First-principles data

1T-HfS2 in P-3m1, P interstitial / HSE06 / distance from the P atom to its nearest neighbour, S (charge -1) 2.09 Å